DFT results

We ran r²SCAN+rVV10 on hexagonal PtSn(10-11) on top of rhombohedral TlErS2(0001) and found that its shortest distance across is 2.74 Å and its interface dipole is 0.819 eV.

When cubic SrTiO3(110) on top of cubic BeS(110) is calculated with r²SCAN+rVV10, the work of separation is 1.31 J/m², the shortest distance across is 1.56 Å and the interface dipole is -1.82 eV.

We ran r²SCAN+rVV10 with HSE06 band edges on rhombohedral Ge4As2Te7(0001)/orthorhombic FeP2(010) and found that its valence offset (film less substrate) is 1.10 eV.

When orthorhombic GeAsSe(001) on top of thortveitite-type In2Si2O7(110) is calculated with r²SCAN+rVV10, the work of separation is 0.296 J/m², the shortest distance across is 2.92 Å and the interface dipole is -0.440 eV.

We ran r²SCAN+rVV10 on VAs2 (vanadium arsenide) (#12) and found that its work of adhesion to MgO(001) by r2SCAN+rVV10 is 0.45 J/m², its energy of the interface with MgO(001) by r2SCAN+rVV10 is 2.03 J/m² and its wetting ratio with MgO(001) by r2SCAN+rVV10 is 0.18.

When bcc Li(100) on top of L12 NbIr3(100) is calculated with r²SCAN+rVV10, the work of separation is 3.44 J/m², the shortest distance across is 2.50 Å and the contact potential is -1.96 eV.

When rhombohedral RbPrSe2(10-14)/sulvanite-type Cu3VSe4(110) is calculated with r²SCAN+rVV10 with HSE06 band edges (remark: 4f levels left out), the valence offset (film less substrate) is -0.687 eV and the conduction offset (film less substrate) is 0.131 eV.

We ran r²SCAN+rVV10 with HSE06 band edges on bcc Ra(110) deposited on cubic BaSnO3(110) (remark: this method failed a lab check: a barrier's change between two metals on one substrate) and found that its electron barrier is -0.842 eV and its hole barrier is 3.43 eV.

We ran r²SCAN+rVV10 with HSE06 band edges on orthorhombic Si2N2O(110)/ferroelectric orthorhombic ZrO2(100) and found that its valence offset (film less substrate) is 1.38 eV and its conduction offset (film less substrate) is 2.53 eV.

When Ta0.7Hf0.3O2.35 in contact with 4H-SiC is calculated with r²SCAN with hybrid band edges (remark: a learned potential made the glass; this method failed a lab check: barrier for electrons), the electron barrier is 0.513 eV.

We ran r²SCAN+rVV10 with HSE06 band edges on hexagonal AlN(11-20)/rhombohedral Al2O3(01-12), fit 2 and found that its valence offset (film less substrate) is 1.49 eV and its conduction offset (film less substrate) is -1.06 eV.

When cubic Na2S(111) on top of hexagonal MoSe2(0001) is calculated with r²SCAN+rVV10, the work of separation is 0.287 J/m², the shortest distance across is 3.00 Å and the interface dipole is -0.803 eV.

We ran r²SCAN+rVV10 on cubic ZnSe(110) on top of tetragonal Cu2HgGeS4(001), fit 2 and found that its work of separation is 0.352 J/m², its shortest distance across is 2.53 Å and its interface dipole is 0.178 eV.

When bcc Na(110) on top of cubic Pd3Sn(100), fit 3 is calculated with r²SCAN+rVV10, the work of separation is 1.76 J/m², the shortest distance across is 2.82 Å and the contact potential is -2.02 eV.

We ran r²SCAN+rVV10 with HSE06 band edges on orthorhombic Sr2PdO3(001)/tetragonal Si3Ge(112) [diamond structure (110)] and found that its valence offset (film less substrate) is -1.10 eV and its conduction offset (film less substrate) is 0.105 eV.

We ran r²SCAN+rVV10 on LaOBr on BiTeI and found that its binding energy is 9.74 meV/Å², its spacing is 3.61 Å and its interface dipole is -0.0282 eV.